{"formula": "VMoGe4", "sg": "C2/m, no. 12", "xc": "MS-PBEl", "density of states within about 0.4 eV of the Fermi level [states/eV per atom]": 0.375}
{"formula": "Co5In3", "sg": "Im-3m, no. 229", "xc": "DFT (PBEsol)", "density of states within about 0.4 eV of the Fermi level [states/eV per atom]": 1.184, "spin polarisation near the Fermi level [%]": -53.03, "shear modulus (Hill average) [GPa]": 60.65, "Young's modulus (Hill average) [GPa]": 161.5, "elastic constant C11 [GPa]": 200.2, "elastic constant C12 [GPa]": 139.2}
{"formula": "Ni2BiPTe2", "sg": "Pm, no. 6", "xc": "r2SCAN+rVV10", "density of states within about 0.4 eV of the Fermi level [states/eV per atom]": 0.440, "highest zone-centre vibration of the computed cell [cm⁻¹]": 312.7, "energy of mixing from NiPTe and NiBiTe in the P3m1 structure [meV/atom]": 7.160}
{"formula": "HfV5C3N3", "sg": "P3m1", "xc": "DFT-LDA", "density of states within about 0.4 eV of the Fermi level [states/eV per atom]": 0.537}
{"formula": "ordered Ca3Mg0.5Cd1.5Al", "sg": "I4mm, no. 107", "xc": "optB86b-vdW", "density of states within about 0.4 eV of the Fermi level [states/eV per atom]": 0.622}
{"formula": "TaVCu6Zn4", "sg": "I4/mmm", "xc": "DFT-LDA", "density of states within about 0.4 eV of the Fermi level [states/eV per atom]": 0.500}
{"formula": "SbTe2Se3", "sg": "Pm, no. 6", "xc": "r2SCAN meta-GGA", "density of states within about 0.4 eV of the Fermi level [states/eV per atom]": 0.416, "highest zone-centre vibration of the computed cell [cm⁻¹]": 180.8}
{"formula": "HfZr2Rh6Ga3", "sg": "Immm, no. 71", "case": "at 5 GPa", "xc": "HSE06 hybrid DFT", "density of states within about 0.4 eV of the Fermi level [states/eV per atom]": 0.221}
{"formula": "Lu2PdPtP2", "sg": "Cm", "xc": "HSE06 hybrid DFT", "density of states within about 0.4 eV of the Fermi level [states/eV per atom]": 0.284, "energy of mixing from LuPtP and LuPdP in the P-6m2 structure [meV/atom]": 0.463}
{"formula": "VTaNbC3", "sg": "P-3m1, no. 164", "case": "on the lattice of TiTaNbC3", "xc": "DFT (PBEsol)", "density of states within about 0.4 eV of the Fermi level [states/eV per atom]": 0.435}
{"formula": "Sb2Ga3BP6", "sg": "Pmm2, no. 25", "xc": "PBEsol+D3", "density of states within about 0.4 eV of the Fermi level [states/eV per atom]": 0.146}
{"formula": "SnGe2Sb2Te6", "sg": "R3m, no. 160", "xc": "HSE06 hybrid DFT", "density of states within about 0.4 eV of the Fermi level [states/eV per atom]": 0.166}
{"formula": "CSi11", "sg": "P3m1, no. 156", "xc": "HSE06 hybrid DFT", "density of states within about 0.4 eV of the Fermi level [states/eV per atom]": 0.026}
{"formula": "YPdIn", "sg": "P-62m, no. 189", "xc": "r2SCAN meta-GGA", "density of states within about 0.4 eV of the Fermi level [states/eV per atom]": 0.574, "highest zone-centre vibration of the computed cell [cm⁻¹]": 168.4}
{"formula": "Ta3Nb3Mo2WMn3", "sg": "Imm2, no. 44", "xc": "r2SCAN-L", "density of states within about 0.4 eV of the Fermi level [states/eV per atom]": 0.670}
{"formula": "ZrPb2", "sg": "P21/m, no. 11", "xc": "OFR2", "density of states within about 0.4 eV of the Fermi level [states/eV per atom]": 0.410}
{"formula": "CeMnSi", "sg": "P4/nmm, no. 129", "xc": "SOGGA11", "density of states within about 0.4 eV of the Fermi level [states/eV per atom]": 1.764}
{"formula": "Sc3CoCu2", "sg": "P2/m, no. 10", "xc": "DFT-LDA", "density of states within about 0.4 eV of the Fermi level [states/eV per atom]": 0.720, "largest spin moment on one atom [μB]": 0.000}
{"formula": "Pt5Ge", "sg": "P-1, no. 2", "xc": "r2SCAN+SOC", "density of states within about 0.4 eV of the Fermi level [states/eV per atom]": 0.775}
{"formula": "VNi3", "sg": "Fmmm, no. 69", "xc": "DFT-LDA", "density of states within about 0.4 eV of the Fermi level [states/eV per atom]": 0.791}
{"formula": "ordered Ta0.75Nb0.25AsO", "sg": "P1, no. 1", "xc": "DFT-LDA", "density of states within about 0.4 eV of the Fermi level [states/eV per atom]": 0.401}
{"formula": "Ta4Nb3", "sg": "P6/mmm, no. 191", "xc": "BLYP", "density of states within about 0.4 eV of the Fermi level [states/eV per atom]": 1.035}
{"formula": "PdCl3F", "sg": "Cm, no. 8", "xc": "r2SCAN meta-GGA", "density of states within about 0.4 eV of the Fermi level [states/eV per atom]": 0.549, "highest zone-centre vibration of the computed cell [cm⁻¹]": 602.0, "energy of mixing from PdF4 and PdCl4 in the I41md structure [meV/atom]": 15.02}
{"formula": "CuGe2Sb2As", "sg": "Cm, no. 8", "xc": "SOGGA", "density of states within about 0.4 eV of the Fermi level [states/eV per atom]": 0.150, "energy of mixing from CuGe2As3 and CuGe2Sb3 in the Imm2 structure [meV/atom]": -7.320}